the Wulff shape of polar orthorhombic (Pca21) Hf0.5Zr0.5O2 (polar axis c, with water at a chemical potential of -1.5 eV from a free molecule's energy at 0 K, built from the faces (001), (010), (011), (100), (101), (110), (111)) was studied in r²SCAN+rVV10 (remark: not checked against measurements), where its area share of the (101) faces equals 6 %.
Within LAK with a full core hole on r²SCAN geometries, an O atom (neighbours Zn at 1.87 Å (which has 4 O), Zn at 1.94 Å (4 O), In at 2.03 Å (5 O)) in amorphous phase of InGaZnO4 (270 K/ps quench) (defect-free, melt-quenched sample 3, broadened by 1 eV, energy scale aligned to the experimental peak of ZnO) (remark: not checked against measurements; a learned potential made the glass) is found to have an O K-edge XAS peak cross-section (1st of 3 peaks) of 0.78 Mb, a cross section at the 2nd of 3 maxima in the O K-edge NEXAFS of 0.73 Mb and a σ_peak (O K-edge XAS, peak 3 of 3) of 0.70 Mb.
Within RPBE//rev-vdW-DF2, AlCpI2 adsorbed on Al-terminated Al3Ta(110) (remark: the same calculation in rev-vdW-DF2 missed its lab check on binding energies) is found to have a harmonic free energy of adsorption at 10 Pa and 200 °C of 0.26 eV, a harmonic free energy of adsorption at 10 Pa and 300 °C of 0.54 eV and a harmonic free energy of adsorption at 10 Pa and 400 °C of 0.82 eV.
Within rev-vdW-DF2, the band of the antisymmetric W-O stretch of O bonded to three W (the lower in wavenumber of 2 such; 8 modes per cell) on W(110), with half a layer of O in threefold hollows (2×1) (1.1 nm² cell) is found to have a ⟨d⟩ of the stretching bonds of 2.062 angstrom.
CH3OH* → CH3O* + H* on ethylbenzene-precovered Mo(110) (1.7 molecules/nm²) (1.75 nm² cell, PhEt: ethylbenzene) was studied in harmonic transition-state theory on optB88-vdW//rev-vdW-DF2 (remark: the same calculation in rev-vdW-DF2 missed its lab check on clean surfaces' barriers; the search may have missed a lower arrangement of the layer; any barrier to entering the layer is left out), where its decadic logarithm of the reactive sticking coefficient at 300 °C in the absence of blocking by the layer equals 0.0.
the gas-phase reaction AlEt3(thf) → AlEt3 + THF (thf: tetrahydrofuran) was studied in PBE0-D3(BJ) (remark: this method missed its lab check), where its reaction enthalpy for bond cleavage at 298 K equals 92.8 kJ mol⁻¹ and its reaction entropy at 298 K and 1 bar equals 174 J/(mol K).
Within ωB97X-D3(BJ), gaseous tBuCOOH (name: pivalic acid) is found to have a length of the C–H bond of 1.101 angstrom, a length of the shortest C-C bond of 1.527 angstrom, a longest bond distance R(C–C) of 1.540 angstrom, a minimum bond length d_min(C–O) of 1.206 angstrom, a largest bond distance r(C–O) of 1.357 angstrom and a length of the O–H bond of 0.971 angstrom.
A surface O atom (bonded to H and Si, and to Ti of the adsorbate; donating an H bond to O; 0.4 Å below the adsorbate-free surface's top heavy atom; one of 2 alike) beside intact adsorbed TiI4 on amorphous SiO2 surface with OH at an areal density of 4.1 nm⁻² (surface coverage 0.69 nm⁻²) was studied in HSE06 ΔSCF on r²SCAN+rVV10 geometries (remark: its lab check passed, but had no case like this; one small patch, and a learned potential made the glass; the surface is metastable, as it has a lower form), where its BE(O 1s) relative to E_vac of the surface prior to adsorption (single-line experimental calibration) equals 538.36 eV and its ΔEB(O 1s) relative to the substrate line equals 0.19 eV.
Within ωB97M-V//ωB97X-D3(BJ), the Br⁻ + SiHF dissociation channel of isolated SiHFBr⁻ (remark: not checked against measurements) is found to have a dissociation energy at 0 K of 1.55 eV.
Within r²SCAN+rVV10, Mo5 cluster on freestanding monolayer MoS2 with one in 16 top S atoms missing (putative global minimum, unreacted with the surface) (remark: this method missed its lab check) is found to have an energy per atom relative to the bulk metal of 2.22 eV and a cluster binding energy per atom with respect to atoms in vacuum (> 0 if bound) of 3.77 eV.
Within r²SCAN+rVV10, polar orthorhombic Pca2₁ HfO2 with Al on an Hf site paired with a vacant O site at the 180° domain wall on (100) (with the tetragonal pattern reversed and the polar layers in register, charge +1, defect at (0, 0, 0) and (0.25, -0.25, -0.25) of the non-polar parent's cell, 3-fold O site, one defect per 51 Å² of wall, wall moving with oxygen crossing the cation plane) (remark: not checked against measurements) is found to have a domain-wall motion barrier without the defect, for the same wall area of 0.097 eV.
one Cs atom on a free-standing graphene monolayer with a divacancy and 4 substitutional O at its rim was studied in HSE06+rVV10 on r²SCAN+rVV10 geometries (remark: the same calculation in r2SCAN+rVV10 missed its lab check), where its E_bind at the most favourable binding site, free-atom reference, positive when bound equals 2.03 eV, its saddle-point energy for passing through, measured from the free-atom limit equals 4.30 eV, its energy of the most strongly bound site measured from the adatom state on the pristine sheet equals -0.38 eV and its ETS for penetration vs. adatom on the pristine sheet equals 5.96 eV.